Compound & Space group & Case & Method & Result \\
\hline
(001)-oriented BFeSi surface & C2/m, no. 12 & outermost layer Si, subsurface Fe & DFT-r2SCAN & local magnetic moment of the topmost Fe atoms 1.41 Bohr magnetons \\
(101̄)-oriented Mn₂Na₃O₆Sb surface & C2/m, no. 12 & outermost layer O, subsurface Na₃Mn₂SbO₄ & r²SCAN+U & local magnetic moment of the topmost Mn atoms 4.03 Bohr magnetons \\